According to r²SCAN+U, Ni3TeO8 (space group No. 3) has a computed whole band gap of the insulating spin of 0.70 eV.

At the r²SCAN+U level, NaCu4F8 (space group C2/m) shows a computed whole band gap of the insulating spin of 4.61 eV.

According to r2SCAN, BaAg2F6 (space group P-31m) has a computed whole band gap of the insulating spin of 4.28 eV.

At the r²SCAN+rVV10 level, Fr3MoS4 (space group No. 59) shows a computed whole band gap of the insulating spin of 2.25 eV.

At the r2SCAN level, Cs3K2UO6 (space group No. 12) shows a computed whole band gap of the insulating spin of 2.65 eV.

According to r2SCAN, RbNpO3 (space group No. 221) has a computed whole band gap of the insulating spin of 2.74 eV.

At the r2SCAN level, Heusler Co2HfSn (space group Fm-3m) shows a computed whole band gap of the insulating spin of 1.44 eV.

At the r²SCAN+rVV10 level, Rb3Ce3GeS8 (space group No. 166) shows a computed whole band gap of the insulating spin of 1.00 eV.

According to r²SCAN+rVV10, Na3ReBr2Cl6 (space group C2/m) has a computed whole band gap of the insulating spin of 1.27 eV.

At the r²SCAN+rVV10 level, MgMn2Te4 (space group No. 227) shows a computed whole band gap of the insulating spin of 1.06 eV.

At the r2SCAN level, Cr2AsSe (space group P-6m2) shows a computed whole band gap of the insulating spin of 0.54 eV.

According to r²SCAN+U+rVV10, Rb3NaMn2Br9 (space group P-3m1) has a computed whole band gap of the insulating spin of 3.71 eV.